First-principles data

[DD-PBE0 on HSE06 geometries] bixbyite In2O3 [Ia-3], Se_O, charge +1, spin 1/2, about C1 symmetry, nucleus: In with 6 O at 2.12 to 2.25 Å, 3.51 Å from the atom with the most spin (remark: this charge is never the stable one): indium-115 quadrupole coupling constant eQV_zz/h = 113 MHz, N↑ − N↓ in the atom's Voronoi cell = -0.004 electrons